First-principles data

Compound & Space group & System & Theory & Remark & Result \\
\hline
Sc$_{7}$As$_{2}$Te$_{2}$ & No. 44 & neutral Te vacancy (8-fold site), cell size N$_{atoms}$ = 33 & r2SCAN+SOC & doubtful: the average over energy may be far from the value at the Fermi level itself, and can even change the other way & density of electronic states g(E) within roughly 0.4 eV on either side of the Fermi level 0.901 states/eV per atom \\
Ta3Nb2C2N3 & P3m1 & Hf substituting for Ta (site 1 of 3), 1 in 12 & LDA & - & density of electronic states g(E) within roughly 0.4 eV on either side of the Fermi level 0.465 states/eV per atom \\
Ti6Ga2N & P4/mmm & - & GGA-PBEsol & - & density of electronic states g(E) within roughly 0.4 eV on either side of the Fermi level 1.059 states/eV per atom \\
TiCoNi$_{2}$Si$_{2}$ & No. 11 & - & r²SCAN & - & density of electronic states g(E) within roughly 0.4 eV on either side of the Fermi level 0.630 states/eV per atom \\
MgZrGa$_{6}$ & No. 123 & - & r2SCAN+rVV10 & - & density of electronic states g(E) within roughly 0.4 eV on either side of the Fermi level 0.331 states/eV per atom \\
Ti2NbGe2 & P4/mbm & neutral Ge vacancy, 40-atom cell & GGA-PBEsol & - & density of electronic states g(E) within roughly 0.4 eV on either side of the Fermi level 0.641 states/eV per atom \\
RhNiAl2 & P4/mmm & neutral Al-on-Ni antisite (next to 8 Al, 1 Ni and 5 Rh), 24-atom cell & HSE03 & doubtful: the average over energy may be far from the value at the Fermi level itself, and can even change the other way & density of electronic states g(E) within roughly 0.4 eV on either side of the Fermi level 0.387 states/eV per atom \\
MAX-phase Ti$_{2}$AlN & - & Ag substituting for Al, 25% Ag doping & GGA-PBEsol & - & density of electronic states g(E) within roughly 0.4 eV on either side of the Fermi level 0.480 states/eV per atom \\
Ca$_{4}$Ag$_{3}$Bi & No. 166 & - & HSE & - & density of electronic states g(E) within roughly 0.4 eV on either side of the Fermi level 0.419 states/eV per atom; isotropic shear modulus μ (Hill approximation) 16.17 GPa; Young's modulus (Voigt–Reuss–Hill average) 41.82 GPa; single-crystal elastic constant C11 63.46 GPa; single-crystal elastic constant C12 27.47 GPa; single-crystal elastic constant C13 21.83 GPa \\
tetragonal MgHfRh4Zn2 & No. 123 & neutral point defect V_Zn (site 2 of 2), supercell of 32 atoms & LDA & - & density of electronic states g(E) within roughly 0.4 eV on either side of the Fermi level 0.491 states/eV per atom \\
Ta$_{2}$Ru$_{5}$Al$_{3}$ & No. 2 & - & r2SCAN+SOC & - & density of electronic states g(E) within roughly 0.4 eV on either side of the Fermi level 0.380 states/eV per atom \\
Sc$_{4}$Ge$_{2}$Sb & No. 122 & Al substituting for Ge, 1/8 substitution & HSE & - & density of electronic states g(E) within roughly 0.4 eV on either side of the Fermi level 0.614 states/eV per atom \\